the elementary step CCHCH2CCCH2CH2CO* + O* → CCHCHCCCH2CH2CO* + OH* on Ru(0001) was studied in optB88-vdW//rev-vdW-DF2 (remark: the same calculation in rev-vdW-DF2 missed its lab check), where its activation barrier from the separately adsorbed reactants equals 1.52 eV.

the elementary step acac* + N2H4* -> Hacac* + NH2NH* on the Mo(111) surface (Hacac: acetylacetone (enol), acac: acetylacetonate) was studied in r2SCAN+rVV10//rev-vdW-DF2 (remark: the same calculation in rev-vdW-DF2 missed its lab check), where its activation barrier from the separately adsorbed reactants equals 0.55 eV.